Within r2SCAN, intrinsic part, bands filled at 300 K, tetragonal Ir3Ru2Mg (space group P4/mmm) is found to have a spin Hall conductivity in r2SCAN with the spin along its own flow of 62 ħ/e S/cm and a spin Hall conductivity in r2SCAN of 894 ħ/e S/cm.